GGA-PBEsol predicts that the (101̄0) surface plane of hexagonal La-Mg-Bi compound La₃MgBi₅ [P6₃/mcm, hexagonal] has a surface energy of 0.55 J/m².